Computed values

[RPBE//rev-vdW-DF2] the reaction AlH* → Al* + H* on Co(0001) (remark: the saddle is mainly another motion than the bond's breaking): E_TS − E_IS, with the adsorbed reactant as initial state = 0.76 eV
[scalar-relativistic CCSD(T)] an isolated pair of neutral Li and Re atoms, lowest electronic state found, head-on collision, by centre-of-mass energy (remark: not checked against measurements): r_min at 300 eV = 0.534 angstrom, r_min at 1000 eV = 0.350 angstrom, r_min at 3000 eV = 0.2197 angstrom
[PBEsol] (0001) surface of β-Si3N4 bearing 6.0 NH2 and 6.0 NH per square nanometer, band of the antisymmetric Si-C stretch of CH3 bonded to Si (mixed with the rock of CH3 bonded to Si; one mode per cell) at the reacting site after the step N-H* + SiMe3Cl → N-SiMe3* + HCl, cell area 1.5 nm² (remark: such values missed their lab check in r2SCAN+rVV10; the product may have lower forms): wave number (harmonic) = 657 cm^-1
[r2SCAN+rVV10] OH-terminated amorphous SiO2 (4.1 OH nm⁻²), reaction O-H* + AlMe3 → O-AlMe2* + CH4 (AlMe3 = trimethylaluminium) at a full inhibitor layer of acetic acid (bound by AcOH + OH* → C2H3O2* + H2O; 3.4 per nm²), 1.45 nm² supercell (remark: one patch of a glass that a learned potential made; the slab has a lower form): q_Bader of the reacting O atom at the transition state = -1.55 e, q_Bader of the reacting H atom at the transition state = 0.44 e, q_Bader of the reacting Al atom at the transition state = 2.43 e, q_Bader of the reacting C atom at the transition state = -0.62 e
[PBEsol at r2SCAN's lattice] 4H-SiC (P63mc), C on Si's site, 4H polytype, charge 0, C3v symmetry: average distance between the defect C atom and 4 neighboring C atoms = 1.660 angstrom
[ωB97M-V/SMD//B3LYP-D4] third intermediate in the aqueous cleavage of the Si-O bond of SiF3-OSi(OH)3 (a cluster model of SiO2) by H3PO4, 3 further explicit waters, etchant at 1 mol/L, associative path; at this point: adduct: Si-O Wiberg bond order (bond to the leaving group) = 0.40, IAO partial charge of the central Si = 1.97 e, charge of the departing O atom in the intrinsic atomic orbital basis = -0.88 e
[optB88-vdW//r2SCAN+rVV10] clean Ru(0001), reaction Ru(C6H6)(chd) → C12H13Ru* + H* (by C-H scission; Ru(C6H6)(chd) = (benzene)(1,3-cyclohexadiene)ruthenium) at a full inhibitor layer of butanethiol (bound by BuSH → C4H9S* + ½ H2; 5.7 per nm²), less one molecule per cell,, 1.57 nm² supercell (remark: not checked against measurements; an unconfirmed saddle): transition-state energy relative to the separated reactants = 0.93 eV, activation barrier from the adsorbed state = 1.78 eV, shift of the transition-state energy by the inhibitor, inhibited less uninhibited surface, each at its best site = 3.39 eV
[r2SCAN] amorphous InGaZnO4, O atom (bonded to 1 In, 2 Ga and 1 Zn; 2.94 Å from the defect) at an O vacancy holding two H (charge +2; as one H on metal and a hydroxyl; the missing O was bonded to 3 In and 1 Ga; nearest metals In at 2.1 Å, In at 2.2 Å, Ga at 2.3 Å, In at 2.4 Å and Ga at 3.4 Å) (remark: not checked against measurements; a learned potential made the glass; without the cell's charged background, about 0.2 eV higher per unit of positive charge; with the core hole its sign may differ): initial-state ΔBE(O 1s) vs. the O mean in the defect-free film = 0.24 eV, O 1s binding energy shift in the initial-state approximation, relative to the same atom without the defect = -0.23 eV
[PBEsol] C15 Cr2Ta, DFT-r2SCAN optimised crystal structure: average carrier speed at the Fermi level = 3.21 ×10⁵ m/s
[ωB97M-V/SMD//B3LYP-D4] the aqueous cleavage of the Zr-O bond of Zr(OH)3-OZr(OH)3 (a cluster model of ZrO2) by OH⁻, 3 further explicit waters, etchant at 1 mol/L, hydrolysis (remark: this method missed its lab check; the metal has fewer neighbors than in many solids, so may react far more easily than its film; the metal may hold too few waters; ωB97M-V's barriers on metals are below measured ones; forms with a further bridge, which can be much lower, were left out): Gibbs energy of activation at 25 °C taken as the largest increase from the reactants or any preceding minimum = 49.3 kJ/mol, log10 of the per-bond transition state theory rate in s⁻¹ at 25 °C in 1 M etchant = 4.2
[r2SCAN] baddeleyite-type hafnium oxide, Ag atom occupying a Hf lattice site, total magnetic moment 1 μB for q = 0 and 0 μB for q = -1 (remark: one charge is never the lowest (negative U)): ΔQ (0/-1) = 3.07 amu^½ Å, maximum atomic displacement between charge states 0 and -1 = 0.20 angstrom
[DLPNO-CCSD(T)/CBS//B3LYP-D4 plus ωB97M-V/SMD solvation] Si–N bond cleavage in Si(OH)3-NHSiH3 (silicon nitride cluster model) via acid hydrolysis with aqueous H3O⁺, 3 extra explicit H2O, [etchant] = 1 M, associative alternative to the lowest pathway found (remark: this method missed its lab check; ωB97M-V's Si-N barriers are far below those from measured etch rates): Gibbs energy of activation at 25 °C taken as the largest increase from the reactants or any preceding minimum = 50.7 kJ/mol